| formula | symmetry | case | functional | work function φ [eV] |
|---|---|---|---|---|
| AlAu2 | - | (001)-oriented film, around 11 angstroms thick, outermost gold swapped out for silver | optPBE-vdW | 4.24 |
| (001)-oriented InZn5Zr6 surface | Immm | 19.6 Å thick film | r2SCAN+SOC | 3.96 |